Crystal; Functional; Remark; Thermochemical threshold E_th(0 K) [eV]
the gas-phase dissociative ionization e⁻ + RuI4 → RuI3 + I⁺ + 2 e⁻; B2GP-PLYP-D3(BJ)//ωB97X-D3(BJ); "not checked against measurements; includes a large, rough spin-orbit shift"; 12.67